Calculated properties

| formula | space group | case | theory | remark | defect formation enthalpy ΔH_f [eV] |
|---|---|---|---|---|---|
| PtSnTi₂S₈ | P3m1 | Sn_S⁰ defect (site 5 of 8), 36-atom cell, from the pure elements | r2SCAN+rVV10 | - | 1.94 |
| ScIn | P4/mmm | neutral Sc-on-In antisite, 32-atom cell, Sc-rich | PBEsol | - | -0.09 |
| Nb4GaTe6Se2 | Imm2 | neutral Nb vacancy (next to 3 Nb, 1 Se and 5 Te), 26-atom cell, from the pure elements | r2SCAN | - | 2.77 |
| TiW2NbSe8 | P-6m2 | neutral W vacancy, 36-atom cell, from the pure elements | HSE06 | doubtful: it includes the strain energy of another functional's geometry | 5.56 |